First-principles data

formula & symmetry & method & result \\
\hline
C6H4Cl2O2S & P2_1/c & r²SCAN+rVV10 & electron effective mass along the b axis 1.3 m0; effective electron mass at 36° to the [101] direction 1.9 m0; effective electron mass at 25° to the [10−1] direction 3.6 m0 \\
Rb3OBr & Pm-3m & r²SCAN+rVV10 & first-order pressure coefficient of the electronic gap 38.7 meV/GPa; computed band gap volume deformation potential -0.81 eV; computed direct band gap deformation potential ∂Eg,dir/∂ln V -0.81 eV; modulus of hydrostatic compression 21.1 GPa \\
AcCsGeS4 & P2_1/m & r²SCAN+rVV10 shifted to the HSE06 gap & photon energy at which the direct absorption coefficient reaches 1 μm⁻¹ 3.92 eV; computed absorption edge offset above Eg 0.41 eV; photon energy at which the direct absorption coefficient reaches 10 μm⁻¹ 4.51 eV; α_direct at λ = 589 nm 0.00 per μm; ideal solar conversion efficiency of a 0.5 micron thick PV cell without phonon-assisted absorption 0.2 % \\
NH4Ti(C2O4)2·2H2O & P6_422 & r²SCAN+U+rVV10 & minimum H–O interatomic distance 0.97 angstrom; minimum N–H interatomic distance 1.03 angstrom; minimum C–O interatomic distance 1.25 angstrom; minimum Ti–O interatomic distance 2.11 angstrom \\
GaY4SeS2 & P2/m & r2SCAN meta-GGA & ρλ along the worst axis 26.7 ×10⁻¹⁶ Ω m² \\
Ca2Au2AsP & P-6m2 & r2SCAN meta-GGA & imaginary part of the dielectric constant due to interband transitions at 0.5 eV 8.9; imaginary part of the dielectric constant due to interband transitions at 0.75 eV 11; imaginary part of the dielectric constant due to interband transitions at 1 eV 10; imaginary part of the dielectric constant due to interband transitions at 1.25 eV 6.6; imaginary part of the dielectric constant due to interband transitions at 1.5 eV 5.7; imaginary part of the dielectric constant due to interband transitions at 2 eV 18 \\
BiAuAg2 & Cmcm & r2SCAN meta-GGA & formation energy 0.1 eV/atom \\
YPO & Pnma & r2SCAN meta-GGA & stiffness coefficient c44 114 GPa; stiffness coefficient c55 80.8 GPa; stiffness coefficient c66 76.9 GPa \\